DFT results

With DFT (r2SCAN), we obtain for InIr<sub>5</sub>Sc<sub>4</sub> (space group P4/mmm) an imaginary part of the interband dielectric function at 3 eV of 7.4 and an imaginary part of the interband dielectric function at 5 eV of 18. Calculations on SnPd<sub>5</sub>Se (space group P4/mmm) with DFT (r2SCAN) yield a 11 component of the elastic stiffness tensor in Voigt notation of 178 GPa, a 12 component of the elastic stiffness tensor in Voigt notation of 120 GPa, a 13 component of the elastic stiffness tensor in Voigt notation of 126 GPa, a 33 component of the elastic stiffness tensor in Voigt notation of 167 GPa, a 44 component of the elastic stiffness tensor in Voigt notation of 47.8 GPa and a 66 component of the elastic stiffness tensor in Voigt notation of 14.5 GPa. Calculations on RaSn(BO3)2 (space group R-3) with DFT (r2SCAN) yield an electron effective mass of 0.59 m0. With DFT (r2SCAN), we obtain for CoTa<sub>5</sub> (space group C2/m) a 46 component of the elastic stiffness tensor in Voigt notation of 6.0 GPa.